When CaLaAuZn (space group F-43m) is calculated with AM05 (remark: without LO-TO splitting), the highest optical phonon frequency at Γ is 194 cm-1.
When NaAg₂ScCl₆ (space group R-3) is calculated with GGA-PBEsol (remark: without LO-TO splitting), the highest optical phonon frequency at Γ is 281 cm-1.